Calculated properties

| Crystal | System | Functional | Remark | Lattice thermal conductivity at 300 K (free paths limited by boundaries to 20 nm) [W/(m K)] | Lattice thermal conductivity at 300 K (free paths limited by boundaries to 100 nm) [W/(m K)] | Lattice thermal conductivity at 300 K (free paths limited by boundaries to 1000 nm) [W/(m K)] |
|---|---|---|---|---|---|---|
| gallium antimonide | erbium on the gallium site (ErGa), neutral, off-site Er, vacancy–interstitial-like, defect concentration 1×10²⁰ cm⁻³ | PBEsol (partly with r²SCAN force constants) + T-matrix and Boltzmann transport | the same calculation in r2SCAN missed its lab check; from a small supercell, whose images affect the defect strongly; the host's gap nearly or wholly closes in this functional | 2.40 | 3.70 | 5.78 |